At the DFT-LDA level, an SnS-type monolayer of SnTe (at -2% biaxial strain, in a form with no polar shift, on the polar form's lattice) (remark: not checked against measurements; it has no polar well) shows a total energy with respect to the polar structure of 0.00 meV per 4-atom cell.
At the HSE06+rVV10 on r2SCAN+rVV10 geometries level, Pt adatom on suspended single-layer 1H-MoS2 with a single Re_Mo substitution (where it lands, in a periodic sheet of 81 atoms) (remark: the spin state depends on the k-mesh) shows a highest occupied level relative to vacuum on the atom side of -4.59 eV and an E_LUMO − E_vac (atom side) of -4.15 eV.
At the r2SCAN+rVV10 level, Sc-doped, O-deficient tetragonal HfO2 (P42/nmc) with Sc on 12.5% of cation sites and compensating vacancies on 3.12% of O sites (clamped to the polar phase's (001) plane at -2% biaxial strain, in its own lowest orientation, one quasi-random Hf28Sc4O62 cell) (remark: the tetragonal cell is distorted, and is tetragonal only on average) shows a cell volume divided by the number of cation sites of 32.38 Å^3 and a half the trace of the in-plane stress tensor (tensile positive) of -4.4 GPa.
At the RPBE//rev-vdW-DF2 level, the reaction Ru(C6H6)(chd)* → Ru(cyclo[CCHCHCHCHCH])(chd)* + H* on Ru(0001) precovered with 5.0 O per nm² (1.59 nm² cell, chd: 1,3-cyclohexadiene) shows a change in apparent activation energy relative to the clean surface, both measured from the gas phase of 0.17 eV.
At the LAK on r2SCAN geometries level, Zr-substituted InGaZnO4 (R3m, 11.1% of the In sublattice, 1.4×10²¹ cm⁻³) (crystal with Ga and Zn in separate layers, periodic array of neutral dopants, at the undoped r2SCAN lattice, no spin-orbit coupling) (remark: the same calculation in HSE06 missed its lab check) shows a m_opt,∥c (undoped host, RBA, matched electron concentration) of 0.518 m_e and a basal-plane (⊥ c) electron conductivity mass of the pristine host under equivalent rigid-band n-type doping of 0.444 m_e.
According to ωB97M-V//ωB97X-D3(BJ), the gas-phase dissociation WOCl4(NCMe)⁻ (in loosely held pieces) → WOCl4⁻ + MeCN (NCMe: acetonitrile) (remark: not checked against measurements) has a D(0 K) of 0.45 eV.
At the r2SCAN meta-GGA level, an O atom (of a hydroxyl; neighbours In at 2.17 Å (which has 5 O), In at 2.34 Å (6 O), In at 2.59 Å (7 O); H at 0.980 Å; 0.98 Å from the defect) at interstitial H (charge +1; as a hydroxyl; nearest metals In at 2.7 Å, In at 2.7 Å, In at 2.9 Å, Ga at 2.9 Å and In at 3.0 Å) in amorphous In-Ga oxide (In:Ga = 1:1) (remark: not checked against measurements; a learned potential made the glass; without the cell's charged background, about 0.2 eV higher per unit of positive charge; with the core hole its sign may differ) shows an initial-state ΔBE(O 1s) vs. the O mean in the defect-free film of 0.64 eV and an initial-state O 1s core-level binding energy shift relative to the same atom in the defect-free structure of 1.32 eV.
According to PBEsol + Boltzmann transport with a constant mean free path, Cs4Au7Sn2 [R-3m, rhombohedral] (r2SCAN structure) (remark: not checked against measurements) has a three-axis average of the transverse orbital MR at a field-mean free path product of 100 T nm of 1.6 %, a three-axis average of the transverse orbital MR at a field-mean free path product of 1000 T nm of 38 %, a longitudinal orbital magnetoresistance Δρ/ρ at Bℓ = 100 T nm, averaged over three axes of 1.2 % and a longitudinal orbital magnetoresistance Δρ/ρ at Bℓ = 1000 T nm, averaged over three axes of 32 %.
At the r2SCAN+rVV10 level, adsorbed SiH2I2 on a fluorinated wz-ZnO (10-10) surface carrying 11.9 F atoms per nm² (coverage 0.75 per nm², intact) (remark: not checked against measurements; the surface is metastable, as it has a lower form; at best metastable, as a reacted form is lower in r2SCAN+rVV10) shows a ΔE_ads (negative means binding) of -0.68 eV.
According to r2SCAN on r2SCAN+rVV10 geometries, a surface Al atom (bonded to 3 N, and to N of the adsorbate; 0.1 Å below the adsorbate-free surface's top heavy atom) beside intact adsorbed N2 on clean AlN(10-10) surface (coverage 1.08 per nm²) has a ground-state partial charge on Al from Bader analysis of 2.40 e and a final-state Bader charge of Al, including the core-hole charge of 2.68 e.
At the r2SCAN on r2SCAN+rVV10 geometries level, a Br atom (bonded to Hf; one of 4 alike) of intact adsorbed HfBr4 on dried amorphous SiO2, with strained, exposed Si and 1.4 free OH per nm² (coverage 0.69 per nm²) (remark: one small patch, and a learned potential made the glass; the surface is metastable, as it has a lower form; at best metastable, as a reacted form is lower) shows a ground-state partial charge on Br from Bader analysis of -0.58 e, a final-state Bader charge of Br, including the core-hole charge of 0.12 e, a gain in QTAIM electron population of the adsorbate due to the core hole (exaggerates the charge transfer) of 0.08 and a full span of initial-state Br 3d5/2 XPS shifts within the set of like atoms (highest − lowest) of 0.18 eV.
At the RPBE level, a single O adatom on Ti(0001) (remark: not checked against measurements) shows an adatom binding energy relative to the free atom (negative = bound) of -8.437 eV.
At the GGA-PBEsol level, the band of the bend of OH bonded to Si (the highest in wavenumber of 3 such; 2 modes per cell) on a-Si2N2O surface (1.7 NH2 nm⁻², 3.4 OH nm⁻², 3.4 NH nm⁻²) (1.2 nm² cell) (remark: such values missed their lab check in r2SCAN+rVV10; one small patch, and a learned potential made the glass) shows a harmonic freq. (intensity-weighted avg.) of 1025 1/cm.
According to LAK on r2SCAN geometries, an O atom (bonded to 1 In, 1 Ga and 2 Zn at 1.98 to 2.27 Å) in low-density a-InGaZnO4 (ρ = 5.24 g/cm³) (defect-free, quenched sample 1) (remark: such values missed their lab check; a learned potential made the glass) has a C_Q(¹⁷O) of -4.07 MHz.
According to transition-state theory on ωB97M-V//r2SCAN+rVV10, the reaction O-H* + HfCp2Me2 → O-Hf(C5H5)Me2* + CpH (HfCp2Me2 = bis(cyclopentadienyl)dimethylhafnium) at a full inhibitor layer of aniline (bound by aniline + OH* → C6H6N* + H2O; 4.2 per nm²) on amorphous HfO2 with 6.7×10¹⁴ OH/cm² (1.19 nm² cell, gas at 10 Pa) (remark: not checked against measurements; from a constrained structure, not a true saddle; one patch of a glass that a learned potential made; with estimated vibrations) has a log k (base 10, k in s⁻¹) for the surface reaction from the adsorbed state at 250 °C of -44.8.
According to B2GP-PLYP-D3(BJ)//ωB97X-D3(BJ), the gas-phase dissociative ionization e⁻ + Ir(O2CH) → Ir + O2CH⁺ (rearranged) + 2 e⁻ (remark: not checked against measurements; a ground state's spin is unsure) has a thermochemical threshold Eth(0 K) of 10.62 eV.